According to r2SCAN+rVV10, the PdCoGe2Si2 (11-20) surface (#160) (film thickness 5.9 Å) has a γ_surf of 1.4 J m⁻².
At the DFT-r2SCAN level, the Cu3Au-type Pt3V (311) surface (film thickness 4.7 Å) (remark: doubtful) shows a γ_surf of 2.1 J m⁻².
At the DFT-r2SCAN level, the YCaTeSe (11-20) surface (#160) (film thickness 8.4 Å) shows a γ_surf of 0.8 J m⁻².
At the r2SCAN+SOC level, the AlGa2Zr6 (10-10) surface (#189) (film thickness 6.5 Å) (remark: doubtful: it includes the strain energy of another functional's geometry) shows a γ_surf of 2.0 J m⁻².
At the MEAM (force field) level, the AlFe2 (0001) surface (#164) (film thickness 7.6 Å) shows a γ_surf of 1.9 J m⁻².
At the r2SCAN+D3(BJ) level, the PdRb2H4 (100) surface (#136) (film thickness 14.5 Å) shows a γ_surf of 0.3 J m⁻².
At the optPBE-vdW level, the AlIn2NAs2 (100) surface (#119) (film thickness 7.9 Å) (remark: doubtful: it includes the strain energy of another functional's geometry) shows a γ_surf of 0.7 J m⁻².
According to DFT-PBEsol, the Ga2Mg5Ca (010) surface (#71) (film thickness 12.6 Å) has a γ_surf of 0.8 J m⁻².
At the PET-OMat-S (machine-learned potential) level, the (001) surface of Ca3FeN3 (Cmcm) (9.9 Å film) shows a γ_surf of 0.7 J m⁻².
At the DFT-PBEsol level, the Rh5Cr2 (001) surface (#15) (film thickness 6.7 Å) shows a γ_surf of 2.9 J m⁻².
According to DFT-r2SCAN, the InPt2Ba2 (100) surface (#15) (film thickness 10.1 Å) has a γ_surf of 0.6 J m⁻².
According to DFT-HSE06, the La6PSb5 (010) surface (#12) (film thickness 13.5 Å) (remark: doubtful: it includes the strain energy of another functional's geometry) has a γ_surf of 1.0 J m⁻².